First-principles data

Formula	Space group	Method	Volume [Å³/atom]
B6Fe20Nb3	Fm-3m	r²SCAN	10.8